an individual Pt adatom on Ru(0001) at +1.5% (tensile) in-plane biaxial strain was studied in PBEsol (remark: the same calculation in r2SCAN+rVV10 missed its lab check on metal adatoms), where its adatom binding energy relative to the free atom (negative = bound) equals -5.941 eV.
P/Rh(110) (single adatom) was studied in RPBE (remark: not checked against measurements), where its adatom binding energy relative to the free atom (negative = bound) equals -5.480 eV.
Within PBEsol, an isolated Ru atom on the clean (101) surface of anatase-phase TiO2 (remark: the same calculation in r2SCAN+rVV10 missed its lab check on metal adatoms; it lies within the top layers, so is no ordinary adatom) is found to have an adatom binding energy relative to the free atom (negative = bound) of -4.466 eV.